MgHgSeTe [R3m, #160], point defect P$_{\mathrm{Se}}$, 1 out of 7 | r2SCAN | computed largest gap near E$_{F}$ 0.801 eV | computed gap between the highest occupied and lowest unoccupied levels 0.000 eV
HgZn$_{2}$O$_{3}$ [Cm, #8] | SevenNet-l3i5 (machine-learned potential) | θ$_{D}$^el 246.3 K